Computed values

Calculations on W(100) with one W atom 3.1 Å below the surface replaced by I with rev-vdW-DF2 yield an I height above the topmost atoms of the clean surface of -3.12 angstrom, an off-center displacement of I of 0.04 angstrom, a shortest I–W distance of 2.75 angstrom, a Bader charge of the iodine atom of -0.41 e and a max. host atom displacement of 0.17 angstrom.
With rev-vdW-DF2, we obtain for a single I-for-Si substitution 0.6 Å under the mixed Co–Si termination of CoSi(100) (I does not stay on-site when relaxed) an I height above the topmost atoms of the clean surface of 1.47 angstrom, an off-center displacement of I of 2.18 angstrom, a shortest I–Co distance of 2.59 angstrom, a shortest I–Si distance of 2.87 angstrom, a Bader charge of the iodine atom of -0.24 e and a max. host atom displacement of 0.12 angstrom.
With rev-vdW-DF2, we obtain for I in place of one Ni atom 4.0 Å below the Ni/Si-terminated NiSi(111) surface (axes b < a < c) (remark: metastable, as a structure with a displaced host atom lies over 1 eV lower) an I height above the topmost atoms of the clean surface of -3.54 angstrom, an off-center displacement of I of 0.60 angstrom, a shortest I–Ni distance of 2.41 angstrom, a shortest I–Si distance of 2.60 angstrom, a Bader charge of the iodine atom of -0.29 e and a max. host atom displacement of 1.18 angstrom.
Calculations on a single I-for-Si substitution 1.9 Å under the mixed Co–Si termination of CoSi2(110) with rev-vdW-DF2 yield an I height above the topmost atoms of the clean surface of -1.58 angstrom, an off-center displacement of I of 0.31 angstrom, a shortest I–Co distance of 2.38 angstrom, a shortest I–Si distance of 2.80 angstrom, a Bader charge of the iodine atom of -0.01 e and a max. host atom displacement of 0.58 angstrom.
Calculations on I in place of one Si atom 3.1 Å below the Ni-terminated δ-Ni2Si(100) surface (axes b < a < c) with rev-vdW-DF2 (remark: metastable, as a structure with a displaced host atom lies lower) yield an I height above the topmost atoms of the clean surface of -2.91 angstrom, an off-center displacement of I of 0.17 angstrom, a shortest I–Ni distance of 2.42 angstrom, a Bader charge of the iodine atom of 0.03 e and a max. host atom displacement of 0.41 angstrom.
Calculations on I in place of one Si atom 4.2 Å below the Si-terminated TaSi2(10-12) surface with rev-vdW-DF2 yield an I height above the topmost atoms of the clean surface of -4.09 angstrom, an off-center displacement of I of 0.07 angstrom, a shortest I–Ta distance of 2.68 angstrom, a shortest I–Si distance of 2.81 angstrom, a Bader charge of the iodine atom of -0.54 e and a max. host atom displacement of 0.30 angstrom.